Computed values

HSE06 predicts that the (010) surface of monoclinic Cu2SiS3 in Cc (ending in S over CuSiS, from the bulk band edges) has an ionization potential (IP) of 6.0 eV.